## Ti2Co2SbAs (P-4m2)
MACE-MPA-0+D3(BJ) (machine-learned potential) results
energy relative to the composition-weighted average of TiCoSb and TiCoAs in their F-43m forms: 11.90 meV/atom